Computed values

BaMg5Sb4 in P-3m1, no. 164 was studied in DD-r2SCANH with spin-orbit coupling, where its theoretical energy band gap equals 0.96 eV.
Within HSE06, RbNaS in P4/nmm, no. 129 is found to have a theoretical energy band gap of 3.46 eV.
Cd2InTaO6 in P21/c, no. 14 was studied in an optimally tuned hybrid with spin-orbit coupling, where its theoretical energy band gap equals 4.18 eV.
Within HSE06, NaAuO2 in Pmma, no. 51 is found to have a theoretical energy band gap of 2.68 eV.
AgMgZnF7 in P1 was studied in HSE06, where its theoretical energy band gap equals 2.96 eV.
BeP2O6 in P61, no. 169 was studied in HSE06, where its theoretical energy band gap equals 8.17 eV.
ScCo2In in Fm-3m was studied in PBE, where its theoretical energy band gap equals 0.00 eV.
WF3 in Pm-3m, no. 221 was studied in PBE0, where its theoretical energy band gap equals 4.16 eV.